Simulation summary

We ran r2SCAN on VNa2KO4 (I-42m) and found that its density is 2.78 g/cm³, its energy above competing phases is 1 meV/atom and its cohesive energy is 4.74 eV/atom.

When CrMn3AgSe5 (R3m) is calculated with r2SCAN, the density is 5.82 g/cm³, the energy above competing phases is 52 meV/atom, the cohesive energy is 3.62 eV/atom and the states at Fermi level is 0.17 per eV per atom.

When defect chalcopyrite Ga2HgS4 (I-4) is calculated with r2SCAN, the density is 4.86 g/cm³, the energy above competing phases is -28 meV/atom and the cohesive energy is 3.24 eV/atom. In experiments on it, the density is 5 g/cm³ (defect chalcopyrite).

We ran r2SCAN on B3O4F (Pna21) and found that its density is 3.06 g/cm³, its energy above competing phases is 22 meV/atom and its cohesive energy is 6.45 eV/atom.

We ran PBE on CsCl-type AlNi and found that its density is 5.88 g/cm³, its energy above competing phases is -51 meV/atom, its cohesive energy is 4.75 eV/atom and its states at Fermi level is 0.42 per eV per atom. When it is measured, the density is 5.86 g/cm³.

When AlCsGeSe4 (I222) is calculated with PBE, the density is 3.49 g/cm³, the energy above competing phases is -80 meV/atom and the cohesive energy is 3.46 eV/atom.

When TaSrCsO4 (P4/nmm) is calculated with r2SCAN, the density is 6.67 g/cm³, the energy above competing phases is 11 meV/atom and the cohesive energy is 6.08 eV/atom.

When NiLiN (P-6m2) is calculated with PBEsol, the density is 3.56 g/cm³ and the states at Fermi level is 0.54 per eV per atom.

When HfMgS3 (Fddd) is calculated with r2SCAN, the density is 4.77 g/cm³ and the cohesive energy is 5.08 eV/atom.

We ran r2SCAN on MnTi3N4 (P4/mmm) and found that its density is 5.58 g/cm³, its cohesive energy is 6.15 eV/atom and its states at Fermi level is 0.32 per eV per atom.

When MnHgRb2Cl6 (Fm-3m) is calculated with r2SCAN, the density is 3.87 g/cm³, the energy above competing phases is 20 meV/atom and the cohesive energy is 2.94 eV/atom.

We ran r2SCAN on AuYSb2 (P4/nmm) and found that its density is 9.06 g/cm³, its energy above competing phases is 64 meV/atom, its cohesive energy is 3.87 eV/atom and its states at Fermi level is 0.30 per eV per atom.

We ran r2SCAN on CsVN2 (Fd-3m) and found that its density is 4.89 g/cm³, its energy above competing phases is -200 meV/atom and its cohesive energy is 4.69 eV/atom.

We ran r²SCAN+rVV10 on HgBr2 (C2/m) and found that its density is 6.32 g/cm³ and its cohesive energy is 1.77 eV/atom. When HgBr2 (Cmc21) is measured, the density is 6.1 g/cm³ and the cohesive energy is 109.1 kcal/mol (298 K).

When SnPtFe2 (I4/mmm) is calculated with r2SCAN, the density is 11.50 g/cm³, the energy above competing phases is 283 meV/atom, the cohesive energy is 4.59 eV/atom and the states at Fermi level is 0.54 per eV per atom.

When Co2RbF6 (P21/m) is calculated with r²SCAN+U, the density is 4.12 g/cm³.

We ran r2SCAN on cubic perovskite CsCdBr3 (Pm-3m) and found that its density is 4.73 g/cm³, its energy above competing phases is 21 meV/atom and its cohesive energy is 2.63 eV/atom. Experiment gives CsCdBr3 (hexagonal, P63/mmc) a density of 4.77 g/cm³.

We ran r²SCAN+rVV10 on PaOF3 (R3m) and found that its density is 6.60 g/cm³ and its cohesive energy is 6.38 eV/atom.

We ran r2SCAN on Ba3Sb2 (Cmcm) and found that its density is 4.61 g/cm³, its energy above competing phases is 69 meV/atom and its cohesive energy is 3.48 eV/atom.

We ran r²SCAN+rVV10 on Ac2Rb2SeS3 (Pm) and found that its density is 4.98 g/cm³, its energy above competing phases is 3 meV/atom and its cohesive energy is 4.82 eV/atom.

We ran PBE on CoBO3 (R-3c) and found that its density is 4.87 g/cm³, its energy above competing phases is 89 meV/atom and its cohesive energy is 5.74 eV/atom.

When SrFe2O4·H2O (Cm) is calculated with r²SCAN+rVV10, the density is 4.44 g/cm³ and the cohesive energy is 4.89 eV/atom.

We ran r²SCAN+U on HfMnO3 (R3c) and found that its density is 7.76 g/cm³ and its energy above competing phases is 15 meV/atom.

We ran r2SCAN on ThMnSe3 (Cmcm) and found that its density is 7.17 g/cm³, its energy above competing phases is 7 meV/atom and its cohesive energy is 4.94 eV/atom.